Calculated properties

compound, space group, system, functional, result
Ba2CaCl6, P-62m, -, r²SCAN+rVV10, low-frequency dielectric constant 9.9
barium silver gold oxide Ba₃AgAuO₅, "C2/c, No. 15", -, HSE06, calculated band gap Eg 2.31 eV
rubidium ruthenium phosphide RbRu₂P₂, "I4/mmm, No. 139", -, r²SCAN+rVV10, V/N 20.9 Å³/atom
lutetium bismuth telluride LuBiTe, "P4/nmm, No. 129", -, "r²SCAN, from the optical spectrum", plasma frequency ωp of the free electrons 4.72 eV
Zr₄CN₃, "P4/mmm, No. 123", NM calculation, r²SCAN, E_f -1.73 eV atom⁻¹
huntite-type HoGa₃(BO₃)₄, -, -, r²SCAN, V/N 9.5 Å³/atom
Zr₂SiPS₂, "P4̄m2, No. 115", -, r²SCAN+rVV10, density 5.02 g/cm^3; signed distance to the hull of all other phases (positive above) 18 meV per atom; atomization energy per atom 5.85 eV atom⁻¹; density of states at the Fermi level 0.30 per eV per atom
titanium tin hydride Ti₃SnH, "P6₃/mmc, No. 194", -, r²SCAN, net magnetic moment μ 0.33 Bohr magnetons per atom